Computed values

[r2SCAN] monoclinic Li2CdSiSeSTe2 in Cm, monoclinic (remark: doubtful): static relative permittivity = 8.9